Simulation summary

* ordered Mg0.5Zn0.5SiAs2 (Pc, No. 7): PET-MAD-S 1.6 (machine-learned potential) bulk elastic modulus 64 GPa
* TiV3CN3 (Pm-3m, No. 221): HSE06 bulk elastic modulus 344 GPa
* Sc2CSb (P63/mmc): PBEsol bulk elastic modulus 106 GPa
* Na2LiAgAu2C6 (C2): PBEsol bulk elastic modulus 36 GPa
* Ta4Mo (R-3m): PBEsol bulk elastic modulus 221 GPa
* Ta-Ni-Sn compound TaNi6Sn (P4/mmm, No. 123): PBEsol bulk elastic modulus 212 GPa
* CsTlBa2Br6 (cesium thallium barium bromide) (R3, No. 146): PET-OMat-S (machine-learned potential) bulk elastic modulus 14 GPa
* GaAlNAs (Pmn21, No. 31): MACE-MPA-0 (machine-learned potential) bulk elastic modulus 78 GPa
* Ta-Au compound Ta5Au (C2/m, No. 12): PET-OMat-S (machine-learned potential) bulk elastic modulus 195 GPa
* Hf-Cu compound HfCu (P4/nmm, No. 129): HISS bulk elastic modulus 130 GPa
* SrN3Cl (P21/m, No. 11): PBEsol bulk elastic modulus 46 GPa
* Cd3HgS3Se (P3m1): PET-OMAD-S+D3(BJ) (machine-learned potential) bulk elastic modulus 63 GPa
* ordered Mg0.4Cd0.6Se0.4Te0.6 (Imm2, No. 44): PBEsol bulk elastic modulus 43 GPa
* NbVB2 (niobium vanadium boride) (Amm2, No. 38): PBEsol bulk elastic modulus 279 GPa
* Au2CaSiS4 (Pmn21, No. 31): PET-MAD-S 1.6 (machine-learned potential) bulk elastic modulus 28 GPa
* Li2CaMgBr4Cl2 (P1, No. 1): PET-MAD-S 1.6+D3(BJ) (machine-learned potential) bulk elastic modulus 29 GPa
* Cu2MgSiSe2Te2 (Fmm2, No. 42): PBEsol bulk elastic modulus 59 GPa
* ZnSiO3 (Amm2, No. 38): MACE-MPA-0 (machine-learned potential) bulk elastic modulus 100 GPa [experiment: ZnSiO3 (ilmenite): bulk modulus 216 GPa (K' assumed 4, static compression XRD)]
* AgCaSbO4 (I-4, No. 82): PBEsol bulk elastic modulus 38 GPa
* Gd3GaO6 (gadolinium gallium oxide) (R3, No. 146): r2SCAN bulk elastic modulus 145 GPa
* CsSnH (cesium tin hydride) (Ama2, No. 40): AM05 bulk elastic modulus 11 GPa
* Nb4B2SnP (P-6m2, No. 187): PBEsol bulk elastic modulus 188 GPa
* KAlSi (potassium aluminum silicide) (P63/mmc, No. 194): PET-OMat-S+D3(BJ) (machine-learned potential) bulk elastic modulus 33 GPa
* ordered AuMg0.5Zn0.5 (P4/mmm, No. 123): PBEsol bulk elastic modulus 112 GPa